At the HSE06 on r²SCAN geometries level, an O atom (bonded to 2 In, 1 Ga and 1 Zn; 2.96 Å from the defect) at interstitial H (charge +1; as a hydroxyl; nearest metals In at 2.6 Å, Ga at 2.6 Å, In at 2.7 Å, Ga at 2.8 Å and In at 2.8 Å) in amorphous multicomponent oxide with In, Ga and Zn cations in a mole ratio of 2:1:1 (remark: such values missed their lab check; a learned potential made the glass) shows a ¹⁷O quadrupolar coupling constant C_Q of 2.88 MHz.

At the detailed balance with unit sticking on RPBE//rev-vdW-DF2 level, SiCl2 adsorbed on Mo(111) (remark: the same calculation in rev-vdW-DF2 missed its lab check on binding energies; some starts fell apart, so it may be short-lived) shows a log10(k_des/s⁻¹) at 200 °C of -10.2, a log10(k_des/s⁻¹) at 300 °C of -5.5 and a log10(k_des/s⁻¹) at 400 °C of -2.3.

At the r2SCAN meta-GGA level, amorphous In_2Ga_1O_x (remark: a learned potential made the glass) shows a Ga coordination number distribution, CN = 4 of 46 %, a Ga coordination number distribution, CN = 5 of 48 % and a Ga coordination number distribution, CN = 6 of 6 %.

According to PBE0-D3(BJ)/SMD//B3LYP-D4 with no outer waters and a literature proton hydration energy, the ionization equilibrium MnF₂(H₂O)₄ ⇄ H⁺ + MnF₂(OH)(H₂O)⁻ + 2 H₂O in aqueous medium (remark: the same calculation in ωB97M-V/SMD missed its lab check; the method's mean absolute error on like measurements is 4.1 log units) has a pKa (25 °C) of 11.6.

According to HSE06 hybrid DFT, an O vacancy near the interface of Hf0.5Zr0.5O2/SiO2 on Si(001) (2.2 Å into the amorphous SiO2 from interface 1, the upper (001) face of Si against SiO2, at a site bonded to 2 Si, Fermi level at the VBM of Si, against O2 molecules) (remark: one site in one model; not converged with the cell's size; not checked against measurements) has a formation energy (q = +2) of 7.29 eV and a formation energy (q = +1) of 6.33 eV.

At the ωB97M-V//ωB97X-D3(BJ) level, Cl⁺ elimination from ScOCl⁺ in vacuum to yield ScO (remark: not checked against measurements) shows a reaction energy for dissociation at 0 K of 8.22 eV.

According to r2SCAN meta-GGA, an O atom (bonded to 2 In and 1 Ga; 2.88 Å from the defect) at an O vacancy holding one H (charge +1; as H on metal; the missing O was bonded to 1 In and 3 Zn; nearest metals Zn at 1.8 Å, Zn at 2.0 Å, In at 2.2 Å, Zn at 2.6 Å and Ga at 3.3 Å) in InGaZnO₄ in the amorphous phase (remark: not checked against measurements; a learned potential made the glass; without the cell's charged background, about 0.2 eV higher per unit of positive charge; with the core hole its sign may differ) has a ΔEB(O 1s, initial state) with respect to the pristine-film O average of -0.39 eV and an O 1s binding energy shift without final-state effects, relative to the same atom in the absence of the defect of 0.17 eV.

At the DFT (PBEsol) level, rutile TiO2 ((111) film clamped to the lattice of RuO2, space group Cm, the ideal rutile cell's axes a ≤ b, single domain at 0 K and fixed strain) (remark: the same calculation in r2SCAN+rVV10 missed its lab check; a very soft mode makes the permittivity uncertain normal to the film; its symmetry isn't settled; undoped rutile TiO2 comes out much too soft) shows a lower bound on the mean static permittivity of 270, a lower bound on the static permittivity normal to the film of 350, a static k-value in the a direction of 137, a total (electronic + ionic) dielectric constant along b of 137 and a lower bound on the static permittivity along c of 550.

At the ωB97M-V//r²SCAN+rVV10 level, the reaction Hf* + NH3(g) → Hf(NH3)* at the added Hf atom (originally bonded to 6 F) on (100) HfF₄ with one additional HfF₄ unit (periodic surface cell, 1.52 nm² in area) (remark: not checked against measurements) shows a ligand-uptake reaction energy of -1.67 eV.

At the HSE06 hybrid DFT level, the Ge_Si–Zn_Si center in silicon (charge 0, spin 1, about Cs symmetry, nucleus: Si with 4 Si at 2.36 to 2.37 Å, 7.73 Å from the atom with the most spin, mean of 2 alike) (remark: the ground state is unsure; the isotropic part lacks core polarization) shows an A_iso(²⁹Si) of -6.02 MHz and a ²⁹Si anisotropic hyperfine parameter b (with A∥ = a + 2b) of -2.40 MHz.

According to ωB97M(2)//PBE0-D3(BJ), the gas-phase reaction BCl3 + NH3 → BCl2(NH2) + HCl (remark: not checked against measurements; the barrier from the reactants' complex may be much higher) has an enthalpy of activation at 298 K (one step, relative to separated reactants) of 21.7 kJ/mol.

At the ωB97X-D3(BJ) level, gaseous TiCl⁺ (triplet, cation of: titanium monochloride) shows a zero-point vibrational energy of 0.031 eV and an ω_harm of 495 1/cm.

At the r²SCAN+rVV10 level, gold on the nitrogen site in freestanding monolayer h-BN (remark: a lower bound, as the guest's own compounds aren't counted; not checked against measurements) shows an E_form of the neutral defect, B-rich, Au reference: fcc bulk of 5.46 eV and an E_form of the neutral defect, N-rich, Au reference: fcc bulk of 8.14 eV.

According to PBE0-D3(BJ)//ωB97X-D3(BJ), the gas-phase electron–MoOF collision process yielding the MoO⁺ fragment ion, a neutral F atom and 2 free electrons (remark: not checked against measurements; a ground state's spin is unsure) has a thermodynamic energy threshold E_thr at 0 K of 13.48 eV.

At the RPBE//r²SCAN+rVV10 level, the reaction Zn(OH)* + F* + H2O(g) → Zn(OH)2* + HF(g) at a top Zn atom (originally bonded to 4 F and 1 O) on fluorinated wurtzite ZnO(101̄0) with 11.9 F/nm² (periodic surface cell, 1.34 nm² in area) (remark: not checked against measurements; the surface is metastable, as it has a lower form) shows a ligand-uptake reaction energy of 0.23 eV.

According to RPBE, Al_Rh in rhodium (remark: the same calculation in PBEsol missed its lab check) has a relaxation volume of -0.2 Å3, a formation energy sensitivity to equibiaxial tensile strain in the (111) plane, ∂E_form/∂ε of 4 meV/% and a strain derivative of the defect formation energy under uniaxial tension along [100] of 1 meV/%.

At the DFT (PBEsol) level, Hf₀.₅Zr₀.₅O₂:La (Pca2₁, 6.25% cation-site substitution, 1.56% of O sites vacant for charge balance) ((001) film, +3% epitaxial strain, one Hf₁₅Zr₁₅La₂O₆₃ SQS supercell) (remark: not checked against measurements) shows a unit-cell parameter a of 5.429 angstrom, a cell length b of 5.212 angstrom and a cell parameter c of 5.018 angstrom.

At the r²SCAN+rVV10 level, a 4-atom Al cluster on bare GaAs(110) (unreacted with the surface) (remark: this method missed its lab check; may include a change of the surface itself; the flat form isn't level) shows an energy of the heaped or upright form less the flat-lying form of 0.30 eV.

At the harmonic transition-state theory on r²SCAN+rVV10//rev-vdW-DF2 level, the reaction CoCl2* + Si* → CoCl* + SiCl* on Co/Si-terminated CoSi(100) (remark: the same calculation in rev-vdW-DF2 missed its lab check on barriers; the saddle is only one stage's, and another may be higher; the barrier may be too low, as DFT didn't follow the whole path; DFT didn't follow the whole path; the slab's lower magnetic state isn't used) shows a log10 of the forward rate constant in s⁻¹ at 200 °C, per site at unit coverages of 6.9, a log10 of the forward rate constant in s⁻¹ at 300 °C, per site at unit coverages of 8.1 and a log10 of the forward rate constant in s⁻¹ at 400 °C, per site at unit coverages of 9.0.

According to HSE06-D3(BJ)//r²SCAN+rVV10, the reaction SiHCl(g) → SiHCl* (addition to dangling bonds; the Si atom bridges the two sites) at an atom of a step's edge and a top atom bonded to it (bare Si and bare C) on H-precovered 4H-SiC(0001̄) surface with bilayer steps, bare only where the reaction needs open sites (slab model with a 2.62 nm² lateral cell) (remark: not checked against measurements; other bonds change too) has an energy of the product relative to the separated reactants of -3.45 eV.

According to r2SCAN meta-GGA, orthorhombic Pca2₁ Hf₀.₅Zr₀.₅O₂ ((111) epitaxial film, biaxial strain of +2%, alloy modelled by one Hf₁₆Zr₁₆O₆₄ SQS, spatially uniform switching where the spacer layers turn polar and the polar layers turn into spacers) (remark: the same calculation in r2SCAN+rVV10 missed its lab check; another path to the same state is lower; real films switch at far lower fields) has an intrinsic coercive field from max. dE/dP along the path, forward switching of 11.2 MV/cm and an intrinsic coercive field for backward switching, from the steepest slope of the energy path of 11.3 MV/cm.

According to r²SCAN+rVV10, the reaction [C4H9O3P]H* + MoOCl4 → [C4H9O3P]MoOCl3* + HCl at a full inhibitor layer of butylphosphonic acid (bound by BuPO3H2 + OH* → PC4H10O3* + H2O; 5.4 per nm²), less one molecule per cell, on amorphous Al₂O₃ surface bearing 7.2 OH groups per nm² (1.11 nm² of surface per supercell) (remark: not checked against measurements; a chelated product may be lower; one patch of a glass that a learned potential made; the reference layer relaxed to a lower form; the slab has a lower form) has a ΔE_rxn (separated reactants → adsorbed products) of -0.48 eV and a net reaction energy with reactants and products at infinite separation of -0.33 eV.

According to r²SCAN+rVV10, N_2O≡Si dangling bond near the Si(001)/Si₂N₂O interface (3.5 Å into the amorphous Si2N2O from interface 1, total charge 0, reaction: Si• + HCl → Si-Cl + H) (remark: one path at one site in one model; an end point may not be fully relaxed; the path dips below its start; not checked against measurements) has a relative energy of the initial state (zero: separated neutral dangling bond and HCl gas molecule) of 0.67 eV.

At the optB88-vdW//rev-vdW-DF2 level, the surface reaction cyclo[C(C(C)(CH))CHCHC(CH₂)CHCH](a) → cyclo[C(C(C)₂)CHCHC(CH₂)CHCH](a) + H(a) on the Ru(0001) facet (remark: not checked against measurements) shows a ΔrE for separately adsorbed species of -0.05 eV.

At the RPBE level, the Al vacancy on the Al/Li-terminated (111) surface of L1_2 Al₃Li (most stable rearrangement of the surface atoms found with 1×1 periodicity) (remark: the same calculation in r2SCAN missed its lab check on pure metals' adatoms; its lowest form is Al vacancy plus Li on Al's site plus Al on Li's site; a lower form of the defect may exist; this form of the face wouldn't be stable in equilibrium) shows a hopping barrier along [101̄] of 0.55 eV, a ΔEf + ΔEm for diffusive transport along [101̄], stoichiometric crystal at 300 °C of 0.85 eV, a migration barrier along [101̄] relative to the lowest metastable state on the path of 0.53 eV, a migration energy perpendicular to [101̄] of 0.64 eV, a sum of formation and migration energies for diffusion across [101̄], stoichiometric composition at 300 °C of 0.94 eV and a saddle-point energy for migration across [101̄] relative to the path's lowest metastable state of 0.62 eV.

At the r²SCAN+rVV10 level, SiBr₄ adsorbate on a clean TiSi₂(001) substrate (C54 phase) (intact molecule, surface coverage 0.64 nm^-2) (remark: partly dissociated, with a bond stretched by over 18%; the thin slab distorts; the surface is metastable, as it has a lower form; at best metastable, as a reacted form is lower in r2SCAN+rVV10) shows a d_min(Br_ads-Ti_surf) of 2.54 angstrom, a shortest interfacial Si–Si bond (adsorbate–surface) of 2.57 angstrom and a largest change in Br–Si bond distance upon adsorption of 0.485 angstrom.

At the a mean-field microkinetic model on optB88-vdW//rev-vdW-DF2 (worse than guessing on published processes) level, thermal atomic layer deposition of Ni₂Si on the Ni-terminated (100) surface of δ-Ni₂Si (lattice parameters b < a < c) by sequential exposure to Ni(CH₂CHCH₂)₂ and SiH₃Cl (doses: 10 Pa for 2 s then 100 Pa for 10 s, with 5 s purges) (remark: this model missed its lab check; growth from the precursor alone may be false; the precursor already loosens a ligand as it lands; the model has no sink for the precursor's carbon, so any that stays limits growth; saturation is unsure, as dense layers rebuild the surface; unlimited, CVD-like growth from an endless supply of gas, off the film's composition, with solid C favoured) shows a net Ni gain per ALD cycle at a substrate temperature of 400 °C of 170000 atoms/nm² and a net Si gain per ALD cycle at a substrate temperature of 400 °C of 340000 atoms/nm².

According to CCSD(T)//ωB97X-D3(BJ), the gas-phase dissociative electron attachment e⁻ + nPrCHO → CH3CH2CHCHO⁻ + H (parent molecule: butanal) (remark: not checked against measurements) has a thermodynamic energy threshold E_thr at 0 K of 2.16 eV.

At the r²SCAN with semicore states level, an O atom (bonded to 1 In and 2 Ga at 1.87 to 2.14 Å) in amorphous indium-gallium oxide (1:2 In:Ga) (quenched sample no. 2, free of defects) (remark: such values missed their lab check; a learned potential made the glass) shows a ¹⁷O quadrupolar coupling constant C_Q of 5.38 MHz.

According to r²SCAN-D4//ωB97X-D3(BJ), the gas-phase dissociative electron attachment e⁻ + SiPhF2 → SiPhF + F⁻ (remark: not checked against measurements) has a thermodynamic energy threshold E_thr at 0 K of 2.03 eV.

At the HSE06 on r²SCAN geometries level, an O atom (bonded to 1 In, 1 Ga and 2 Zn; 2.64 Å from the defect) at interstitial H (charge -1; as H on metal; nearest metals Zn at 1.6 Å, Zn at 1.9 Å, Zn at 2.6 Å, Ga at 2.8 Å and Zn at 3.2 Å) in amorphous multicomponent oxide with In, Ga and Zn cations in a mole ratio of 1:1:2 (remark: such values missed their lab check; a learned potential made the glass; usually not the lowest form at this charge) shows a ¹⁷O quadrupolar coupling constant C_Q of 3.18 MHz.

According to ωB97X-D3(BJ), the vapor-phase abstraction reaction of SiHCl₃ with hydrogen atoms producing SiCl₃ and H₂ has a r(H-H) for the newly formed bond in product 2 of 0.76 angstrom and a MBO(H–H) for the new bond in product 2 of 1.00.